Simulation summary

r2SCAN with a full core hole predicts that an O atom (of a hydroxyl; neighbours Ga at 1.99 Å (which has 5 O), Zn at 2.25 Å (4 O), In at 2.28 Å (6 O); H at 1.003 Å; 1.0 Å from the defect) at interstitial H (charge +1; as a hydroxyl; nearest metals Zn at 2.3 Å, In at 2.4 Å, Ga at 2.6 Å, In at 2.6 Å and Ga at 2.8 Å) in amorphous 1:2:1 indium-gallium-zinc oxide (convolved with a 1 eV broadening function, energies calibrated on the observed peak of ZnO) (remark: such values missed their lab check; a learned potential made the glass) has an onset of the O K-edge absorption (where the cross-section reaches 0.25 Mb) of 533.27 eV, a centroid of the O K-edge absorption (over 528 to 548 eV) of 539.47 eV, a peak energy of the O K-edge absorption (1st of 3 peaks) of 537.4 eV, a peak energy of the O K-edge absorption (2nd of 3 peaks) of 539.3 eV and a peak energy of the O K-edge absorption (3rd of 3 peaks) of 546.9 eV.
r2SCAN with half a core hole predicts that an O atom (neighbours Ga at 1.85 Å (which has 4 O), Ga at 1.94 Å (5 O), Ga at 2.01 Å (5 O)) in amorphous ternary oxide containing gallium and zinc in a mole ratio of 1 to 1 (pristine, quenched model 2, 1 eV broadening, energies calibrated against the measured ZnO peak) (remark: such values missed their lab check; a learned potential made the glass) has an onset of the O K-edge absorption (where the cross-section reaches 0.25 Mb) of 532.51 eV, a centroid of the O K-edge absorption (over 528 to 548 eV) of 539.18 eV, a peak energy of the O K-edge absorption (1st of 3 peaks) of 534.3 eV, a peak energy of the O K-edge absorption (2nd of 3 peaks) of 537.0 eV and a peak energy of the O K-edge absorption (3rd of 3 peaks) of 541.5 eV.
LAK with a full core hole on r2SCAN geometries predicts that an O atom (of a hydroxyl; neighbours Zn at 2.03 Å (which has 4 O), In at 2.22 Å (5 O), Ga at 2.27 Å (5 O); H at 0.975 Å; 0.98 Å from the defect) at interstitial H (charge +1; as a hydroxyl; nearest metals Zn at 2.2 Å, Zn at 2.4 Å, In at 2.6 Å, Zn at 2.6 Å and Ga at 2.9 Å) in amorphous 1:3:2 indium-gallium-zinc oxide (convolved with a 1 eV broadening function, energies calibrated on the observed peak of ZnO) (remark: such values missed their lab check; a learned potential made the glass) has an onset of the O K-edge absorption (where the cross-section reaches 0.25 Mb) of 533.33 eV, a centroid of the O K-edge absorption (over 528 to 548 eV) of 539.44 eV, a peak energy of the O K-edge absorption (1st of 2 peaks) of 534.8 eV and a peak energy of the O K-edge absorption (2nd of 2 peaks) of 538.8 eV.
LAK with a full core hole on r2SCAN geometries predicts that an O atom (of a hydroxyl; neighbours Zn at 2.03 Å (which has 4 O), In at 2.24 Å (6 O), In at 2.26 Å (5 O); H at 1.011 Å; 1.01 Å from the defect) at interstitial H (charge +1; as a hydroxyl; nearest metals Zn at 2.3 Å, Zn at 2.4 Å, In at 2.5 Å, In at 2.7 Å and Zn at 2.9 Å) in amorphous ternary oxide containing indium and zinc in a mole ratio of 1 to 5 (convolved with a 1 eV broadening function, energies calibrated on the observed peak of ZnO) (remark: such values missed their lab check; a learned potential made the glass) has an onset of the O K-edge absorption (where the cross-section reaches 0.25 Mb) of 533.09 eV, a centroid of the O K-edge absorption (over 528 to 548 eV) of 539.56 eV, a peak energy of the O K-edge absorption (1st of 2 peaks) of 534.9 eV and a peak energy of the O K-edge absorption (2nd of 2 peaks) of 539.6 eV.
r2SCAN with half a core hole predicts that an O atom (neighbours Zn at 1.91 Å (which has 4 O), In at 2.10 Å (5 O), In at 2.19 Å (6 O)) in amorphous InGaZnO4 with a low mass density of 4.75 g cm⁻³ (pristine, quenched model 6, 1 eV broadening, energies calibrated against the measured ZnO peak) (remark: such values missed their lab check; a learned potential made the glass) has an onset of the O K-edge absorption (where the cross-section reaches 0.25 Mb) of 530.98 eV, a centroid of the O K-edge absorption (over 528 to 548 eV) of 538.42 eV, a peak energy of the O K-edge absorption (1st of 2 peaks) of 533.7 eV and a peak energy of the O K-edge absorption (2nd of 2 peaks) of 538.4 eV.
LAK with a full core hole on r2SCAN geometries predicts that an O atom (neighbours Ga at 1.85 Å (which has 4 O), Ga at 1.87 Å (4 O), Ga at 1.93 Å (4 O)) in amorphous Ga2O3 (defect-free, quenched sample 6, 1 eV broadening, energy scale calibrated to ZnO's measured peak) (remark: such values missed their lab check; a learned potential made the glass) has an onset of the O K-edge absorption (where the cross-section reaches 0.25 Mb) of 533.13 eV, a centroid of the O K-edge absorption (over 528 to 548 eV) of 538.74 eV, a peak energy of the O K-edge absorption (1st of 3 peaks) of 534.5 eV, a peak energy of the O K-edge absorption (2nd of 3 peaks) of 537.0 eV and a peak energy of the O K-edge absorption (3rd of 3 peaks) of 543.0 eV.
LAK with a full core hole on r2SCAN geometries gives an O atom (neighbours Ga at 1.93 Å (which has 4 O), In at 2.11 Å (5 O), In at 2.28 Å (6 O), In at 2.44 Å (6 O)) in amorphous ternary oxide containing indium and gallium in a mole ratio of 2 to 1 (pristine, quenched model 6, 1 eV broadening, energies calibrated against the measured ZnO peak) (remark: such values missed their lab check; a learned potential made the glass) an onset of the O K-edge absorption (where the cross-section reaches 0.25 Mb) of 531.96 eV, a centroid of the O K-edge absorption (over 528 to 548 eV) of 538.36 eV, a peak energy of the O K-edge absorption (1st of 2 peaks) of 533.5 eV and a peak energy of the O K-edge absorption (2nd of 2 peaks) of 539.3 eV.
r2SCAN with half a core hole predicts that an O atom (neighbours Ga at 1.90 Å (which has 4 O), Zn at 1.94 Å (4 O), Ga at 2.06 Å (5 O), In at 2.41 Å (5 O)) in amorphous In-Ga-Zn oxide (In:Ga:Zn = 1:1:2) (defect-free, quenched sample 8, 1 eV broadening, energy scale calibrated to ZnO's measured peak) (remark: such values missed their lab check; a learned potential made the glass) has an onset of the O K-edge absorption (where the cross-section reaches 0.25 Mb) of 532.35 eV, a centroid of the O K-edge absorption (over 528 to 548 eV) of 538.74 eV, a peak energy of the O K-edge absorption (1st of 3 peaks) of 535.7 eV, a peak energy of the O K-edge absorption (2nd of 3 peaks) of 537.7 eV and a peak energy of the O K-edge absorption (3rd of 3 peaks) of 544.9 eV.